Calculated properties

## BaPbHf$_2$O$_6$ (barium lead hafnium oxide) (R3), (11$\bar{2}$3) face
r²SCAN results
surface energy per unit area: 1.31 J/m²

## Rb$_2$ZrTe$_3$ (rubidium zirconium telluride) (P2$_1$/c)
Boltzmann equation in r²SCAN+rVV10 results
off-diagonal share of the lattice thermal conductivity at 300 K from r2SCAN Boltzmann transport: 35.15 %
ratio of κ$_L$ in the most conductive direction to that in the least conductive at 300 K (Boltzmann transport, r²SCAN): 2.52
minimum over directions of the lattice thermal conductivity κ$_l$ at 300 K from r2SCAN Boltzmann transport: 0.24 W/(m K)
⟨Γ/ω⟩ (phonon BTE, r2SCAN, 300 K): 6.27 %
r2SCAN BTE lattice thermal conductivity at 300 K, averaged over x, y and z: 0.38 W/(m K)

## Li$_2$BaMg$_{10}$ intermetallic (Fmmm)
r²SCAN results
atomic volume: 25.0 Å³/atom

## Ruddlesden-Popper K$_3$Zn$_2$F$_7$
HSE06 results
theoretical energy band gap: 6.63 eV

## IrPtB (iridium platinum boride) (Fdd2), (010) face
r²SCAN results
surface energy per unit area: 1.74 J/m²

## T2-V$_5$SiB$_2$ (102)
r²SCAN results
surface energy per unit area: 3.26 J/m²

## Cr$_5$Si (chromium silicide) (Cmmm)
r²SCAN results
compression modulus: 95 GPa

## HfPt intermetallic (P$\bar{3}$m1), NSP calculation
r²SCAN results
theoretical density: 16.96 g/cm^3
E$_{coh}$: 7.07 eV/atom
density of states at the Fermi level: 0.623 per eV per atom

## α-Ca$_2$SiO$_4$ (P$\bar{3}$m1)
r²SCAN results
net magnetization: 0.00 μB per atom

## Fe$_8$Co intermetallic (R$\bar{3}$)
r²SCAN results
shear modulus μ: 64 GPa
Young modulus: 172 GPa

## Gd2Co3Ga9 (Cmcm)
r²SCAN+DMFT at 600 K with a fixed double counting, paramagnetic, with an assumed rate for phonons results
remark: with mostly assumed scattering
ρ$_{DMFT}$(600 K): 82 micro-ohm cm
DMFT Seebeck coefficient at 600 K: -20.9 μV K⁻¹

## PrNiIn$_4$ intermetallic (Cmcm)
r²SCAN results
atomic volume: 22.6 Å³/atom

## Li$_2$In$_2$GeS$_6$ (Cc)
r²SCAN+rVV10 results
net magnetization: 0.00 μB per atom

## Cu$_3$(PO$_4$)$_2$ (P$\bar{1}$)
r²SCAN+U results
thermal-conductivity-weighted median phonon mean free path Λ$_{50}$ at 300 K (Boltzmann transport, r2SCAN with Hubbard U): 21.5 nm
four-phonon scattering fraction for heat-carrying modes at 300 K from the Boltzmann transport equation with r2SCAN+U: 15.8 %

## ordered Mg$_{0.8}$Hg$_{0.2}$S (R3m), temperature: 300, grain: 20, mass of: S, mass: 79.0
Boltzmann equation in the hybrid HSE06, with S's mass set to 79 results
⟨κ$_l$⟩ (300 K, BTE, HSE06, one element assigned a different mass): 6.03 W/(m K)
largest principal value of the HSE06 BTE lattice thermal conductivity tensor at 300 K after mass substitution on one element: 8.16 W/(m K)
lowest directional κ$_L$ at 300 K from the HSE06 phonon Boltzmann transport equation with one element's mass modified: 1.78 W/(m K)
lattice thermal conductivity anisotropy ratio κ$_{max}$/κ$_{min}$ at 300 K (BTE, HSE06, one element's mass changed): 4.58
average isotopically pure lattice thermal conductivity at 300 K (BTE, HSE06, atomic mass of one element changed): 6.18 W/(m K)
average phonon linewidth-to-frequency ratio at 300 K from the HSE06 Boltzmann transport equation with the mass of one element altered: 1.84 %

## TlSn$_2$Te$_3$ (thallium tin telluride) (Immm), (011) face
r²SCAN+rVV10 results
E$_{vac}$ − E$_F$: 4.25 eV

## LuAuO$_2$ (lutetium gold oxide) (R$\bar{3}$m), temperature: 300, mass of: Au, mass: 63.5
Boltzmann equation in the hybrid HSE06, with Au's mass set to 63.5 results
⟨κ$_l$⟩ (300 K, BTE, HSE06, one element assigned a different mass): 20.01 W/(m K)
largest principal value of the HSE06 BTE lattice thermal conductivity tensor at 300 K after mass substitution on one element: 24.19 W/(m K)
lowest directional κ$_L$ at 300 K from the HSE06 phonon Boltzmann transport equation with one element's mass modified: 17.93 W/(m K)
lattice thermal conductivity anisotropy ratio κ$_{max}$/κ$_{min}$ at 300 K (BTE, HSE06, one element's mass changed): 1.35
average isotopically pure lattice thermal conductivity at 300 K (BTE, HSE06, atomic mass of one element changed): 20.02 W/(m K)
average phonon linewidth-to-frequency ratio at 300 K from the HSE06 Boltzmann transport equation with the mass of one element altered: 1.70 %

## TiNb$_3$O$_6$ (titanium niobium oxide) (R$\bar{3}$)
HSE06 results
formation enthalpy: -2.69 eV/atom

## CuZn$_2$AlS$_4$ (copper zinc aluminum sulfide) (I$\bar{4}$2m)
HSE06 results
theoretical energy band gap: 3.09 eV

## Cs$_3$LaSb$_2$O$_6$ (P$\bar{3}$m1)
HSE06 results
theoretical energy band gap: 4.04 eV

## CdIn$_2$GeN$_4$ (Pmn2$_1$)
HSE06+D3 results
formation enthalpy: -0.05 eV/atom

## beta′-MoO$_3$
Boltzmann equation in r²SCAN+U results
r2SCAN+U coherence fraction κ$_C$/(κ$_P$ + κ$_C$) at 300 K: 16.85 %
lattice thermal conductivity anisotropy κ$_{max}$/κ$_{min}$ at 300 K (r2SCAN+U, BTE): 2.41
smallest principal value of the lattice thermal conductivity tensor at 300 K from the Boltzmann transport equation with r²SCAN+U: 3.12 W/(m K)
r2SCAN+U average phonon linewidth-to-frequency ratio at 300 K: 2.4 %
directionally averaged κ$_L$ at 300 K (BTE, r2SCAN+U): 4.71 W/(m K)

## Zn$_2$InGaO$_5$ (zinc indium gallium oxide) (P6$_3$/mmc)
r²SCAN, harmonic results
1D u$_{rms}$(In) at 298 K (r2SCAN): 0.0677 angstrom

## Co$_3$Sn$_7$ intermetallic (Im$\bar{3}$m), temperature: 300
r²SCAN results
remark: without scattering by electrons; metallic, and in good metals electrons carry most of the heat; the lattice part leaves out scattering by electrons, so may be too high
r2SCAN-BTE phonon thermal conductivity at 300 K, maximised over all directions: 2.18 W/(m K)
directionally averaged lattice thermal conductivity κ$_l$ at 300 K for a monoisotopic composition (Peierls–Boltzmann equation, r2SCAN): 2.20 W/(m K)
phononic thermal conductivity κ$_{ph}$ parallel to the crystallographic a axis at 300 K from the BTE at the r2SCAN level: 2.18 W/(m K)
κ$_{ph}$(300 K) parallel to b from the Peierls–Boltzmann equation at the r²SCAN level: 2.18 W/(m K)
c-axis phonon thermal conductivity κ$_{ph}$ at T = 300 K (Boltzmann transport equation, r²SCAN meta-GGA): 2.18 W/(m K)

## AcSi$_3$ (actinium silicide) (P6$_3$/mmc)
linear response in r²SCAN results
EPC constant λ: 0.62

## Pd3PtIn4 (Im-3m)
r²SCAN results
formation enthalpy: -0.55 eV/atom

## KPt4O8 (C2/m), temperature: 300, mass of: K, mass: 1.0
Boltzmann equation in the hybrid HSE06, with K's mass set to 1 results
remark: without scattering by spins
HSE06 phonon thermal conductivity in the b direction at 300 K from Boltzmann transport theory with one element's mass artificially altered: 83.60 W/(m K)
c-axis κ$_L$ at 300 K (HSE06, phonon BTE, one element's mass modified): 17.48 W/(m K)

## TiGeO4 (I41md)
r²SCAN results
theoretical density: 5.16 g/cm^3
decomposition energy (negative if stable): 49 meV atom⁻¹
E$_{coh}$: 5.82 eV/atom

## Ba$_4$Zr$_3$TiO$_{12}$ (barium zirconium titanium oxide) (P4/mmm), carriers: holes
HSE06 with spin-orbit coupling where it matters, averaged at 300 K, over all directions results
⟨m$_h$*⟩ (HSE06): 2.86 m_e

## Sr2PdIn3 (Cm)
r²SCAN results
atomic volume: 27.7 Å³/atom

## Sr$_3$CaTi$_4$O$_{12}$ (strontium calcium titanium oxide) (Im$\bar{3}$m)
HSE06 results
theoretical density: 4.87 g/cm^3
decomposition energy (negative if stable): 16 meV atom⁻¹

## ordered Mg$_{0.2}$Zn$_{0.8}$Te (I$\bar{4}$)
r²SCAN, from the elastic constants results
compressional wave speed in the polycrystal: 3.83 km/s
polycrystalline transverse sound velocity: 2.05 km/s
Debye temperature θ$_D$ calculated from elastic constants: 219 K